With DFT (r2SCAN), we obtain for Sn3Ge2C (space group I-4m2, tetragonal) (uniaxial [001] strain of -2%) a density of states within about 0.2 eV of the Fermi level of 0.094 states/eV per atom, an energy relative to the unstrained cell of 2.347 meV/atom and a uniaxial stress, positive in tension of -1.565 GPa.

Calculations on CsK2BiF6 (space group R3, rhombohedral) with HISS+SOC yield a calculated band gap of 6.32 eV.

With optB86b-vdW, we obtain for La2Mn2O3S2 (space group I4/mmm, tetragonal) a largest spin moment on one atom of 4.121 μB.

With HSE03, we obtain for ZrS (zirconium monosulfide) (space group P4/nmm, tetragonal) ((001) plane strained biaxially by +1%) a calculated band gap of 0.00 eV. Experiment gives unstrained ZrS (NaCl type, Fm-3m) a band gap of 0 eV (a metal, no gap).